DFT results

Calculations on Fe13Mn3 (No. 123) with DFT-PBEsol yield a net moment of 1.9 μB per atom.
Calculations on BaCr2F8 (No. 97) with PBE+U yield a net moment of 0.5 μB per atom.
Calculations on Fe5CdO8 (No. 216) (at 3 GPa) with DFT-PBE yield a net moment of 1.0 μB per atom.
Calculations on Zr2Mo2InTe8 (No. 44) (under biaxial strain of +1% in the (001) plane) with DFT-PBE yield a net moment of 0.1 μB per atom.